BaF2(111) deposited on WN(0001) / r²SCAN+rVV10 (remark: this method missed its lab check) / film's out-of-plane static permittivity: 7.40
BeO deposited on Si / dielectric-dependent PBE0 (remark: a learned potential made the glass; this method failed its lab check) / theoretical E_g (insulator): 8.335 eV